| Formula | Space group | System | Theory | Remark | Result |
|---|---|---|---|---|---|
| Co2Pt2NiAl | - | (010) film, about 7 Å thick (on the ordered crystal's own axes), with Cu for the outermost Al | LDA | - | magnetic moment 0.7 Bohr magnetons per atom |
| Sc2In2GaN5 | Immm, orthorhombic | neutral fluorine interstitial defect (F_i), 30-atom cell, from the pure elements | vdW-DF3-opt1 | doubtful: it includes the strain energy of another functional's geometry | formation enthalpy -1.1 eV |
| TiRhCu4 | F-43m | neutral Ti vacancy, 24-atom cell | SG4 | - | electronic density of states near the Fermi level (within about 0.4 eV) 0.636 states/eV per atom |
| K4MnBr6 | R-3c, rhombohedral | neutral manganese-on-bromine antisite (MnBr), 44-atom cell | r2SCAN+rVV10 | - | total spin moment per cell 24 μ_B; largest on-site spin moment 4.624 μ_B |
| Cs3H2Br | P-3m1, trigonal | neutral missing hydrogen atom (VH), 24-atom cell | optB88-vdW | - | calculated widest DOS gap near the Fermi level E_F 2.374 eV; calculated HOMO-LUMO gap 0.095 eV |
| Pd4Te | P-421c, tetragonal | - | r2SCAN+SOC | doubtful: it includes the strain energy of another functional's geometry | E_form -0.2 eV per atom |
| AuAlGeSe4 | C2 | - | LDA | - | calculated band gap E_g 0.8 eV |
| La6PtMg2 | P-62m, hexagonal | - | r2SCAN+SOC | - | electronic density of states near the Fermi level (within about 0.4 eV) 1.080 states/eV per atom |
| Cu2STe | P4mm, tetragonal | 2D form, 4 layers | r2SCAN+D3(BJ) | doubtful | electron work function 6.3 eV |
| ScZr8 | - | (001) slab, about 9 Å thick, with Lu for the outermost Sc | HSE06 | - | calculated band gap E_g 0.0 eV |
| (10-10) LaRh2 surface | P63/mmc, hexagonal | 4.6 Å film | r2SCAN | - | electron work function 2.6 eV |
| Ru | Fm-3m | Ni substituting for Ru, 1 in 27 | r2SCAN | - | unit-cell edge length a 3.776 angstrom; mean dopant–neighbour distance over the 12 closest atoms 2.676 angstrom; ΔV/V (per-atom volumes) -0.688 % |